First-principles data

Formula  Symmetry  Case  experiment  Functional  Remark  Result
NiAs-type IrSn  P6₃/mmc  (112̄0) biaxial strain, ε = -0.75%  -  DFT-HSE06  -  N(E) within ~0.2 eV of E_F 0.283 states/eV per atom; ⟨v_F⟩ 10.37 10⁵ m/s; strain energy E_s 1.411 meV per atom; mean in-plane stress σ_∥ (positive = tensile) -1.691 GPa
GePb₅Sn₂  Amm2  -  -  rSCAN  -  N(E) within ~0.2 eV of E_F 0.182 states/eV per atom
GeS  Amm2  -  -  rev-vdW-DF2  -  N(E) within ~0.2 eV of E_F 0.066 states/eV per atom
Nb5Co  Cmmm  -  -  DFT (LDA)  -  N(E) within ~0.2 eV of E_F 0.975 states/eV per atom
Mg₄PdPt₂  R3̄m  -  -  MS2  -  N(E) within ~0.2 eV of E_F 0.320 states/eV per atom
D022 GaMn₃  I4/mmm  -  ordered moment 3.29 μB (D0_22, for Mn, 2b site, total magnitude, tilted 21 deg from c-axis, neutron diffraction)  DFT-PBEsol  not the ground state  N(E) within ~0.2 eV of E_F 1.081 states/eV per atom; ⟨v_F⟩ 1.991 10⁵ m/s; spin polarisation in the vicinity of the Fermi level 37.47 %; maximum local spin moment 1.899 Bohr magnetons
NbRhAu  I4mm  -  -  vdW-DF-cx  -  N(E) within ~0.2 eV of E_F 0.645 states/eV per atom; ⟨v_F⟩ 3.492 10⁵ m/s
CrRu2Rh6  C2/m  +2.4% biaxial strain in the (001) plane  -  HSEsol  -  N(E) within ~0.2 eV of E_F 0.771 states/eV per atom; strain energy E_s 28.08 meV per atom; mean in-plane stress σ_∥ (positive = tensile) 13.67 GPa
Co₂Pd₅Sn  I4/mmm  -  -  DFT-HSE06  -  N(E) within ~0.2 eV of E_F 0.296 states/eV per atom; spin polarisation in the vicinity of the Fermi level -15.14 %; maximum local spin moment 2.502 Bohr magnetons
Al₂Ge₃Zr₅  R3̄m  -  -  DFT-HSE06  -  N(E) within ~0.2 eV of E_F 0.347 states/eV per atom
MnNiS₂  P4̄m2  -  -  DFT-r2SCAN  -  N(E) within ~0.2 eV of E_F 0.481 states/eV per atom; ⟨v_F⟩ 3.370 10⁵ m/s
Nb2TaV2Al  C2/m  +3% shear strain between [001] and [010]  -  DFT-PBEsol  -  N(E) within ~0.2 eV of E_F 0.940 states/eV per atom; strain energy E_s 3.234 meV per atom; τ 2.189 GPa